First-principles data

Crystal; Symmetry; System; Theory; net cell magnetic moment change ΔM for one added Ni atom [μB]
Fe5B2; Cmmm; interstitial Ni; r2SCAN; -0.17